Simulation summary

Q: What does r²SCAN+U give for F7Li3Ni3O [R3m]?
A: The mean atomic volume is 10.5 Å^3/atom.

Q: What does r²SCAN give for NSe2U2 [Pmmn]?
A: The magnetic moment per atom is 0.98 μB per atom.

Q: What does HSEsol give for double perovskite Cl6Cs2InSb?
A: The magnetic moment per atom is 0.00 μB per atom.

Q: What does HSE06 give for BeFLiO4S [P-1]?
A: The magnetic moment per atom is 0.00 μB per atom.

Task: estimate the r²SCAN result for As2Au3Cs3 [Cmcm].
Answer: mean atomic volume 35.2 Å^3/atom

When MnBe12 (I4/mmm) is measured, the density is 2.403 g/cm³ (X-ray density).
Q: What does r²SCAN+rVV10 give for MnBe12 [I4/mmm]?
A: The density is 2.54 g/cm^3, the decomposition energy (negative if stable) is 9 meV per atom, the cohesive energy per atom is 3.91 eV/atom and the density of states at the Fermi level is 0.18 per eV per atom.

Q: What does PBE give for LaPt2Si2 [I4/mmm]?
A: The magnetic moment per atom is 0.00 μB per atom.

Task: estimate the G0W0 from r²SCAN result for thorium pyrophosphate [R-3] (start: r²SCAN).
Answer: lowest direct r2SCAN+G0W0 bandgap 8.58 eV and energy of the minimum direct gap above Eg in r²SCAN-based G₀W₀ 0.00 eV